| compound | case | functional | remark | ΔE_mix vs. isostructural 2D InS and 2D GaS [meV per atom] |
|---|---|---|---|---|
| GaIn₂S₃ | 2D form | LDA | doubtful: the cell and its end members may not have kept one structure | 6.442 |
| ordered In₀.₅Ga₀.₅S | 2D form | PBEsol | doubtful: the cell and its end members may not have kept one structure | 9.675 |